Task: estimate the DD-r²SCAN result for the complex formed by Zr substituting for Ga and Li substituting for Ga in monoclinic Ga2O3 (most stable configuration of each charge state) (remark: not checked against measurements).
Answer: V_rel (q = +1, E_F = VBM) 10.8 Å³ and defect relaxation volume in charge state +1 at E_F = E_CBM 18.0 Å³